First-principles data

| formula | system | method | remark | In 3d BE shift vs. mean In BE of the defect-free film [eV] |
|---|---|---|---|---|
| amorphous In-Zn oxide (In:Zn = 2:1) | In atom (with a share of the trapped electrons; neighbours O at 2.07, 2.16, 2.26, 2.37 and 2.39 Å; nearest metal In at 2.94 Å; 6.71 Å from the defect) at an O vacancy holding one H (charge -1; as H on metal; the missing O was bonded to 3 In and 1 Zn; nearest metals In at 1.8 Å, In at 2.3 Å, Zn at 2.7 Å, In at 3.7 Å and In at 3.8 Å) | HSE06 ΔSCF on r²SCAN geometries | not checked against measurements; a learned potential made the glass; it may ionize in a larger cell; metals trap two of the electrons, and in HSE06 such forms are almost never as stable as charge +1; without the cell's charged background, about 0.2 eV higher per unit of positive charge | -0.57 |
| amorphous In-Zn oxide (In:Zn = 5:1) | In atom (with a share of the trapped electrons; neighbours O at 2.17, 2.25, 2.30, 2.32 and 2.45 Å; nearest metal Zn at 2.79 Å; 3.53 Å from the defect) at interstitial H (charge -1; as a hydroxyl; nearest metals Zn at 2.4 Å, In at 2.6 Å, In at 2.6 Å, In at 2.7 Å and In at 2.9 Å) | HSE06 ΔSCF on r²SCAN geometries | not checked against measurements; a learned potential made the glass; metals trap two of the electrons, and in HSE06 such forms are almost never as stable as charge +1; includes a lasting rearrangement of the glass; without the cell's charged background, about 0.2 eV higher per unit of positive charge | -0.22 |